When Al4NP3 (R3m) is calculated with BLYP, the hole effective mass (harmonic mean over directions) is 0.380 mₑ. When AsTaF₈ (Cmmm) (pressurized to 1.5 GPa) is calculated with r2SCAN, the computed VBM–CBM gap is 2.89 eV.